Simulation summary

1. Hf4N7Ti3 (space group #166): r2SCAN meta-GGA energy of formation -1.89 eV per atom